Computed values

PBEsol on HSE06 geometries run on cubic diamond (C), substitutional Mg atom next to a native C interstitial, charge -1, spin 1/2, about Cs symmetry, nucleus: C with 4 C at 1.49 to 1.56 Å, 2.25 Å from the atom with the most spin, mean of 2 alike finished: isotropic ¹³C hyperfine coupling a = 30.4 MHz, axial ¹³C hyperfine coupling b (A∥ = a + 2b) = 3.62 MHz, net spin on the atom (in its Voronoi cell) = 0.030 electrons